Simulation summary

bixbyite In2O3 in Ia-3, Hf on In's site next to Mg on In's site, charge +1, spin 1/2, on the In site with 6 O at a mean 2.18 Å and the In site with 6 O at a mean 2.19 Å, about C1 symmetry, nucleus: In with 6 O at 2.12 to 2.29 Å, 2.29 Å from the atom with the most spin by DD-PBE0 on HSE06 geometries => indium-115 quadrupole coupling constant eQV_zz/h 185 MHz, Voronoi atomic spin population ρ -0.005 electrons